* clean (100) surface of MgO, reaction Mg* + 2 HCl(g) + CH3CN(g) → Mg vacancy holding 2 H + MgCl2(CH3CN)(g) at a top Mg atom (originally bonded to 5 O), 1.41 nm² slab cell: r2SCAN+rVV10 (remark: not checked against measurements) overall reaction energy, normalised to the number of atoms removed -0.08 eV
* WC (tungsten carbide) (space group No. 187), interstitial N (N_i) diffusion, N on the C site with that C atom displaced, fastest direction (nearly isotropic), 1 bar N2, dilute limit, no compound formation: PBEsol + harmonic transition-state theory on rescaled r2SCAN geometries and vibrations (remark: not checked against measurements; a lower path may have been missed) log10 permeability in atoms/(m·s) at 100 °C -64.4, log10 permeability in atoms/(m·s) at 400 °C -27.4, log10 permeability in atoms/(m·s) at 800 °C -10.2